{"formula": "solid In(C5H10NOS)(Et)2 (C5H10NOS has SMILES CCN(CC)C(=O)[S-])", "case": "molecules joined by long bonds, space group P21/c, 4 formula units per primitive cell", "xc": "PBE0-D4//rev-vdW-DF2", "remark": "the same calculation in rev-vdW-DF2 missed its lab check on differences between like compounds; melting and decomposition are ignored; this method overstates metal-organics' vapor pressures, on average over tenfold", "base-10 logarithm of the vapor pressure in Pa at 25 °C": -0.6, "base-10 logarithm of the vapor pressure in Pa at 50 °C": 0.9, "base-10 logarithm of the vapor pressure in Pa at 100 °C": 3.4, "base-10 logarithm of the vapor pressure in Pa at 150 °C": 5.2, "temperature giving 1 Torr saturation vapor pressure over the solid [K]": 346}